First-principles data

ScInGaN₃ [P3m1], ε_biax = -1.6% in the (10-10) plane
functional: WC
remark: doubtful
conduction-band effective mass: 0.39 mₑ